Formula, Space group, Case, Theory, Result
monoclinic WP₂, -, "Si-on-P substitution (8-fold site), 1/24 substitution", DFT-r2SCAN, mean density of states in a window of roughly ±0.4 eV centred on E_F 0.308 states/eV per atom
C15 Ni₂Ce, -, "Mn-on-Ni substitution, 1/16 substitution", r2SCAN+SOC, mean density of states in a window of roughly ±0.4 eV centred on E_F 1.774 states/eV per atom
orthorhombic Pt₆Al₆Nb₃Ti, Pmm2, -, DFT-PBEsol, mean density of states in a window of roughly ±0.4 eV centred on E_F 0.654 states/eV per atom; Voigt–Reuss–Hill shear modulus 81.71 GPa; aggregate Young's modulus Y (VRH) 213.4 GPa; highest zone-center phonon frequency of the computed cell 339.4 cm^-1; formation energy referenced to the Pmmn phases of Nb₂Al₃Pt₃ and Ti₂Al₃Pt₃ -8.214 meV atom⁻¹; Poisson's ratio (Voigt–Reuss–Hill average) 0.306
orthorhombic Zn₆Zr₅Y, Immm, "neutral Zn-site vacancy (next to 1 Y, 6 Zn and 7 Zr), 24 atoms/cell", DFT-PBEsol, mean density of states in a window of roughly ±0.4 eV centred on E_F 0.780 states/eV per atom
orthorhombic GaTi₂Ge₃, Amm2, "neutral Ga-site vacancy, 54 atoms/cell", DFT-PBEsol, mean density of states in a window of roughly ±0.4 eV centred on E_F 0.400 states/eV per atom
Ta5Ni4P4, P-1, -, DFT-PBEsol, mean density of states in a window of roughly ±0.4 eV centred on E_F 0.407 states/eV per atom
monoclinic VZrHf₂S₈, P2/m, -, HSE06+D3(BJ), mean density of states in a window of roughly ±0.4 eV centred on E_F 0.024 states/eV per atom; spin polarization ratio near the Fermi energy 59.77 %; maximum local spin moment 1.101 Bohr magnetons
rhombohedral GeSi₁₂C, R3m, "P-on-Ge substitution, 1/4 substitution", DFT-PBEsol, mean density of states in a window of roughly ±0.4 eV centred on E_F 0.123 states/eV per atom